{"compound": "an O vacancy near the interface of HfO2 on Ge(001)", "system": "0.4 Å into the amorphous HfO2 from interface 1, the upper (001) face of Ge against HfO2, at a site bonded to 2 Ge + 1 Hf", "method": "TASK", "remark": "one site in one model; one charge is only metastable; the same calculation in HSE06 missed its lab check", "energy of the 0/-2 charge transition level above the valence-band maximum of germanium [eV]": 0.80}
{"compound": "interstitial H near the GeO2/Ge(110) interface", "system": "1.3 Å inside a-GeO2 from interface 2, O coordination number 1 (q = +1) and 1 (q = -1)", "method": "r2SCAN", "remark": "one site in one model; one charge is only metastable; the H stays a proton, with its electrons on the stack's own atoms; its depth differs with its charge; the same calculation in HSE06 missed its lab check", "energy of the +1/-1 charge transition level above the valence-band maximum of germanium [eV]": 0.47}